With r2SCANh, we obtain for B19 CdMg a theoretical density of 5.43 g/cm3.